LDA on r2SCAN+rVV10 geometries predicts that an unsupported 6-cation-layer ZrO2 (001) slab cleaved from the monoclinic P21/c phase (2×1 cell, bare, doped with 2 Y for Zr and 1 O vacancy per 54 Å² cell, dopants in the outermost cation layer) (remark: not checked against measurements) has a ΔE_sol (host + bixbyite Y2O3 → doped host + monoclinic ZrO2) of -0.247 eV per Y and a ΔE_vac(doped) − ΔE_vac(undoped) with ΔE_vac taken as dopant-side face minus far face of -1.11 eV.